Computed values

| Crystal | Symmetry | Theory | Reuss bulk modulus at 300 K from dispersion-corrected r2SCAN [GPa] |
|---|---|---|---|
| Sc4Bi3 | I-43d | r2SCAN+rVV10, Reuss's bound at 300 K | 65.2 |